Calculated properties

We ran optPBE-vdW on a two-dimensional structure of Ca₂MnBr₆ (space group C2/m, No. 12) (2-layer stack) (remark: doubtful) and found that its hole mass (harmonic mean over directions) is 1.072 m_e.
We ran HSE on neutral carbon in an interstitial position in YbRhIn₅ (space group P4/mmm, No. 123) (28-atom cell, μi = μi(pure element)) (remark: doubtful: it includes the strain energy of another functional's geometry) and found that its formation energy is 2.58 eV.
We ran HSE on Fe₂Al(001) (space group I4₁/amd, No. 141) (t_film = 16.7 Å) (remark: doubtful) and found that its work function is 4.48 eV.
We ran PET-OMat-S+D3(BJ) (machine-learned potential) on Cu₂CdGeS₄ (space group I4̄2m, No. 121) and found that its bulk modulus is 79 GPa.
When Ca₂LaCu (space group P4mm, No. 99) is calculated with HSE, the density of states within about 0.4 eV of the Fermi level is 0.920 states/eV per atom.
We ran GGA-PBEsol on a substitutional magnesium impurity at the silver site in MoPd₉Ag₂ (space group P4/mmm, No. 123) (sublattice concentration 1/4) and found that its density of states within about 0.4 eV of the Fermi level is 0.962 states/eV per atom.
When neutral antisite cobalt on the manganese sublattice in MoMn₂Co (space group Fm3̄m, No. 225) (32-atom host supercell) is calculated with BEEF-vdW (remark: doubtful), the density of states within about 0.4 eV of the Fermi level is 0.700 states/eV per atom, the spin polarisation near the Fermi level is -3.35 %, the net spin moment of the cell is 38.54 μB and the largest spin moment on one atom is 2.167 μB.
When a thin (100)-oriented layer of Mg₄Pt₂Ga₃ (thickness ≈ 14 Å, indices referred to the ordered cell, In substituted for the outermost Mg) is calculated with r²SCAN, the work function is 4.32 eV.